First-principles data

Task: estimate the r²SCAN+U+rVV10 result for pyrophanite (MnTiO3) in R-3.
Answer: shear elastic modulus 70 GPa and Young's modulus E 187 GPa

Task: estimate the r²SCAN+U result for double perovskite Sr$_{2}$CrSbO$_{6}$ in I4/m.
Answer: magnetization M 0.0 μ_B/atom

Q: What does r²SCAN+rVV10 give for InGeTe$_{3}$ in P-31m?
A: The shear elastic modulus is 15 GPa and the Young's modulus E is 39 GPa.

Q: What does the study of adsorption in HSE06+D4 (starting from r²SCAN+rVV10's structures) give for the wurtzite magnesium telluride (11-20) surface in P6$_{3}$mc?
A: The HSE06-D4 adsorption energy of CO is -0.51 eV.

Q: What does r2SCAN meta-GGA give for the NiRhP (101) surface in P4/nmm (without spin polarization)?
A: The surface energy γ is 1.8 J m-2.

Q: What does r²SCAN+rVV10 give for Th$_{4}$As$_{3}$Se in Pmmm (remark: 98% if the elements aren't told apart)?
A: The fraction of the Wulff shape covered by the predominant {hkl} family is 64 %.

Q: What does r2SCAN meta-GGA give for KNbN$_{2}$ in Pbca?
A: The E$_{form}$ is -1.0 eV per atom.

Task: estimate the r²SCANh result for Ca7SnGe16O40 in Cm.
Answer: E$_{form}$ -2.2 eV per atom

Task: estimate the r²SCAN+rVV10 result for the (100) surface of LiTeBr4 in Cccm.
Answer: surface energy γ 0.2 J m-2

Task: estimate the r²SCAN, of the electrons alone, at long wavelengths result for palmierite-type barium orthovanadate.
Answer: optical birefringence 0.011 and optical refractive index 1.918

Q: What does DFT-LDA give for the B20 PtAl (110) surface in P2$_{1}$3?
A: The E$_{vac}$ − E$_{F}$ is 4.8 eV.

Task: estimate the HSE06 hybrid DFT result for AuGeAs in C2.
Answer: calculated band gap 0.5 eV

Task: estimate the r²SCAN+rVV10 result for SrBeSbH in P4/nmm.
Answer: ρ$_{calc}$ 4.68 g cm⁻³, energy above the convex hull of competing phases 173 meV per atom and E$_{coh}$ 3.31 eV per atom

Task: estimate the r2SCAN meta-GGA result for PtAg$_{5}$ in P-3m1.
Answer: E$_{form}$ 0.0 eV per atom

Task: estimate the r2SCAN meta-GGA result for B1 tantalum(IV) carbide.
Answer: E$_{form}$ -0.7 eV per atom
In the lab, it shows a formation enthalpy of -144.1 kJ/mol (298 K).

Q: What does r²SCAN+rVV10 give for Ag$_{2}$SeF$_{6}$ in P4$_{2}$/mnm?
A: The ρ$_{calc}$ is 4.82 g cm⁻³, the energy above the convex hull of competing phases is 80 meV per atom and the E$_{coh}$ is 3.06 eV per atom.

Q: What does HSE06, as a correction to r²SCAN+rVV10 give for the Ag$_{2}$HgGeSe$_{3}$S (11-2) surface in Cm (remark: a learned potential puts a cut that couldn't be used 0.07 J/m² lower)?
A: The HSE06 ionization potential is 5.84 eV and the EA (HSE06, most stable surface) is 4.99 eV.

Q: What does r²SCAN+U give for the orthorhombic vanadium(III) orthophosphate (011) surface in Cmcm?
A: The surface energy γ is 1.1 J m-2.

Task: estimate the r2SCAN meta-GGA result for LaAg$_{5}$Cd$_{7}$ in Imm2.
Answer: E$_{form}$ -0.2 eV per atom

Q: What does r2SCAN meta-GGA give for Bi$_{4}$MgO$_{8}$ in P-1?
A: The average volume per atom is 15 Å3/atom.

Q: What does r²SCAN+rVV10 give for Sc$_{2}$Se$_{2}$S in Fddd?
A: The calculated smallest direct band-gap energy E$_{g}$,dir is 1.03 eV.

Q: What does r2SCAN meta-GGA give for Sc11Ga20MoO48 in F222?
A: The average volume per atom is 11 Å3/atom.

Q: What does GW (G0W0@r²SCAN) give for NaSmF$_{4}$ in P1 (remark: 4f levels left out)?
A: The calculated band gap is 11.8 eV.

Task: estimate the r2SCAN meta-GGA result for Cu4Te3Se in Pmm2.
Answer: ρ$_{calc}$ 6.58 g cm⁻³, energy above the convex hull of competing phases 21 meV per atom, E$_{coh}$ 3.21 eV per atom and density of states at the Fermi level 0.58 per eV per atom

Task: estimate the r2SCAN meta-GGA result for K$_{2}$TcN$_{3}$ in Cmcm.
Answer: E$_{form}$ -0.3 eV per atom

Q: What does r²SCAN+rVV10 give for GdSI in Pmmn?
A: The energy barrier for interlayer sliding is 4.31 meV Å⁻².

Task: estimate the HSEsol result for PbMg$_{3}$Zn$_{12}$Te$_{16}$ in I-4m2.
Answer: calculated electronic band gap E$_{g}$ with SOC included 1.03 eV, ρ$_{calc}$ 5.40 g cm⁻³ and energy above the convex hull of competing phases 48 meV per atom

Task: estimate the r²SCAN+rVV10 result for the (31-1) surface of AgMgGaSe3 in Cm.
Answer: surface energy γ 0.5 J m-2

Task: estimate the r²SCAN+rVV10 result for Mn$_{3}$CoSi$_{4}$ in R3.
Answer: shear elastic modulus 108 GPa and Young's modulus E 273 GPa

Q: What does the study of doping limits (r²SCAN, against HSE06's band edges) give for HgBeSe$_{2}$ in I-42d?
A: The n-type doping limit below the conduction band minimum is 0.263 eV and the VBM-referenced Fermi energy at the hole-doping limit is -0.26 eV.

Task: estimate the r²SCAN, for its lowest face result for HfTi$_{2}$N$_{2}$ in Immm.
Answer: surface formation energy per unit area 1.82 J m-2 and work function 3.23 eV

Task: estimate the r²SCAN+rVV10 result for Y5HfN6 in C2/m.
Answer: bulk modulus B$_{0}$ 190 GPa